Within transition-state theory on ωB97M-V//r2SCAN+rVV10, H2 adsorbed on amorphous HfO2 with 6.7 OH per nm², carrying the product of Ru(dmbd)(CO)3 → Ru(dmbd)(CO)2* + CO (1.19 nm² cell, gas at 10 Pa) (remark: not checked against measurements; one patch of a glass that a learned potential made; the precursor's own reaction is doubtful) is found to have a log₁₀ of the equilibrium fractional surface coverage of the undissociated molecule at 250 °C, reactions excluded of -8.1.